Calculated properties

PBEsol + Boltzmann transport with electron-phonon scattering gives γ-CuTi (remark: the same calculation in r2SCAN missed its lab check) a ρa(295 K), phonon-limited of 15.0 μΩ-cm, a phonon-limited electrical resistivity along c at 295 K of 19.8 μΩ-cm, an electron-phonon resistivity ρe-ph at 295 K (inverse of the orientationally averaged conductivity) of 16.3 μΩ-cm and an electron mean free path at 295 K, ρλ/ρph of 6.56 nm.

r2SCAN+rVV10 predicts that SiHMe3 adsorbed on bare α-quartz SiO2(0001), closed by siloxane bridges (not dissociated, surface concentration 0.70E14 cm-2) has an E_def(surface) of 0.00 eV, an adsorbate deformation energy of 0.01 eV, an adsorbate-slab interaction energy, excluding deformation energies of -0.30 eV and a ΔEc,nl on adsorption (nonlocal dispersion term) of -0.23 eV.

DFT-r2SCAN predicts that an O atom (bonded to 1 In and 3 Zn; 3.79 Å from the defect) at an O vacancy holding two H (charge 0; as two H on metals; the missing O was bonded to 2 In and 1 Zn; nearest metals In at 2.1 Å, In at 2.5 Å, Zn at 2.5 Å, Zn at 2.6 Å and Zn at 3.7 Å) in a-InGaZnO4 (low density, 4.75 g/cc) (remark: such values missed their lab check; a learned potential made the glass) has a NQCC C_Q for ¹⁷O of 0.60 MHz and a quadrupolar asymmetry parameter ηQ of 0.61.

rev-vdW-DF2 predicts that CH2OH* → CHOH* + H* on Ru(0001) (remark: not checked against measurements) has a reaction energy relative to isolated adsorbed species, without coadsorbate interactions of -0.25 eV.